Task: estimate the r2SCAN result for AgRb2F4 in I4/mmm, #139.
Answer: Ag–F nearest-neighbor distance 2.15 Å and Rb–F nearest-neighbor distance 2.74 Å